- SrAlSi (#187): r²SCAN mean atomic volume 24.9 A^3/atom
- PrIrTe (#216): r²SCAN+rVV10 mean atomic volume 24.9 A^3/atom